Computed values

We ran r2SCAN on the titanium germanide Ti8Ge [#139] and found that its density of states N(E) averaged over approximately EF ± 0.2 eV is 1.126 states/eV per atom.

We ran r2SCAN on intermetallic Zr4RuNi [#123] and found that its density of states N(E) averaged over approximately EF ± 0.2 eV is 0.874 states/eV per atom.